DFT results

At the PET-OMat-S (machine-learned potential) level, MnAlGe (I4mm) (same cell size and shape as MnAlSi) (remark: without LO-TO splitting) shows an ω_max(Γ) of 428 cm^-1.

At the DFT (PBEsol) level, K3Ta2NbO9 (Cmmm) shows a conduction-band effective mass of 0.39 m_e.

At the HSE06 hybrid DFT level, CdZn2In2O6 (R3m) (+3% biaxial strain in the (11-20) plane, other dimensions held) shows a calculated direct gap E_g,dir of 1.825 eV and an average in-plane normal stress (+ tensile, − compressive) of 8.098 GPa.

According to HSE06 hybrid DFT, marcasite-type RuN2 has a lowest zone-center optical phonon frequency (negative if imaginary) of 164.4 cm^-1.

At the PBEsol+D3 level, ordered In0.5Al0.5P0.5As0.5 (R3m) ((0001) in-plane biaxial strain of +1%, no out-of-plane cell relaxation) shows a calculated energy gap of 1.02 eV.

According to DFT-LDA, CsCl-type MnPd ((110) biaxial strain, ε = +1%) (remark: not the ground state) has a N(E) within ~0.2 eV of E_F of 0.681 states/eV per atom, a spin polarization P close to the Fermi level of -60.14 %, a largest on-site spin moment of 3.694 μB, an elastic strain energy of 2.319 meV per atom and an average in-plane normal stress (+ tensile, − compressive) of 2.617 GPa. Measurements on unstrained MnPd (CuAuI type, P4/mmm) find an ordered moment of 4.4 μB (for Mn, 298 K, neutron diffraction).

At the vdW-DF3-opt2 level, Si4C3Ge (I-42m) (under uniaxial strain of +0.5% in the [110] direction) (remark: doubtful: the gap is so narrow that the bands may be crossed or inverted) shows a calculated direct gap E_g,dir of 0.142 eV.

According to vdW-DF-C09, SrMgYWO6 (Cm) has a V/N of 12.9 Å³/atom.

According to HSE12, SrHg3Ga (I4mm) has a V/N of 25.6 Å³/atom.

According to r2SCAN meta-GGA, Ba2Ag2SeTeCl2 (P4mm) has a formation energy from the elements of -1.69 eV/atom.

According to DFT (PBEsol), TlSnGaF6 (P3) has a formation energy from the elements of -2.31 eV/atom.

At the DFT-LDA level, CsNaS (P4_2/mmc) shows a formation energy from the elements of -0.96 eV/atom.